Simulation summary

| Crystal | Space group | System | Functional | Surface energy [J/m2] |
|---|---|---|---|---|
| Ni2Ge3O8 | C2/m | (0 0 1) slab, alt. termination | r²SCAN+U | 1.28 |